Computed values

- Sr<sub>3</sub>Sc<sub>2</sub>O<sub>5</sub>S [P4/mmm]: N12 (remark: without LO-TO splitting) highest optical phonon frequency at Γ 750 cm⁻¹